Crystal & Symmetry & Functional & Result \\
\hline
Bi2MgS4 & No. 227 & r2SCAN+rVV10 & average net Bader charge per Bi atom 1.41 e; average net Bader charge per Mg atom 1.69 e; average net Bader charge per S atom -1.13 e \\
KCo2In9 & P6/mmm & r2SCAN & average net Bader charge per K atom 0.77 e; average net Bader charge per Co atom -0.54 e; average net Bader charge per In atom 0.03 e \\